Calculated properties

MACE-MPA-0 (machine-learned potential) predicts that a neutral W-on-Ta antisite in TaW4Mo (P21/m) (24-atom cell, from the pure elements) has an E_f of 0.4 eV.